Simulation summary

When the reaction O-BH2* + NH3 → O-BH(NH2)* + H2 (co-reactant's ligand exchange; following O-H* + BH3 → O-BH2* + H2; the grafted B is bonded to one O of the surface) on hydroxylated α-cristobalite SiO2(101) (single silanols, 4.9 OH/nm²) (1.63 nm² cell) is calculated with HSE06-D3(BJ)//r²SCAN+rVV10 (remark: not checked against measurements), the E_ads before reaction (negative = bound) is -1.39 eV, the E_rxn (non-interacting reactants to non-interacting products) is -1.30 eV, the energy of the adsorbed products relative to the separated reactants, prior to desorption is -1.35 eV and the energy of desorption of the volatile reaction product is 0.05 eV.